Simulation summary

Crystal  System  Functional  Remark  Ge 3d5/2 binding energy (referenced to the vacuum level of the adsorbate-free surface, calibrated to one measured line) [eV]  ΔBE(Ge 3d5/2) vs. the substrate peak [eV]  ΔBE_initial(Ge 3d5/2) vs. substrate peak [eV]  Ge 3d5/2 XPS shift due to final-state effects, measured from the substrate's own peak [eV]
bare (100)-oriented germanium surface with asymmetric dimers in a primitive (2×2) pattern  surface Ge atom (bonded to 3 Ge, and to Mo of the adsorbate; 0.5 Å below the adsorbate-free surface's top heavy atom) beside intact adsorbed MoO2Cl2, 0.78 nm⁻² coverage  r²SCAN ΔSCF on r²SCAN+rVV10 geometries  its lab check passed, but had no case like this; a 3p hole stands in for the 3d one  33.65  -0.15  -0.08  -0.07